Simulation summary

1. Si(100)-(2×1), with one H on each dimer atom, etch step (*O)(*Si)(*SiH)SiF + HF(g) → (*O)(*Si)SiF2 + *SiH2 (HF breaking the Si-Si dimer bond; O inserted in one of its back bonds), 1.18 nm² cell: rev-vdW-DF2//r2SCAN+rVV10 (remark: r2SCAN+rVV10 missed its lab check on barriers) activation barrier relative to the adsorbed state 1.42 eV, transition-state energy relative to the separated reactants 1.10 eV, reverse reaction barrier 2.83 eV
2. methylated a-SiO₂ (SiOCH model, 2.8 Si-CH₃/nm², 1.4 OH/nm²) after the reaction O-H* + MoOF₄ → O-MoOF₃* + HF, reaction MoOF3* + H2 → MoHOF2* + HF, cell footprint 1.45 nm²: ωB97M-V//r2SCAN+rVV10 (remark: not checked against measurements; one patch of a glass that a learned potential made; the reference surface relaxed to a lower form; the slab may have a lower form) activation energy from the adsorbed state 1.63 eV, transition-state energy relative to the separated reactants 1.51 eV, reaction energy before product desorption, relative to the separated reactants 0.42 eV, reaction energy from the separated reactants to the separated products 1.04 eV, gaseous product desorption energy 0.61 eV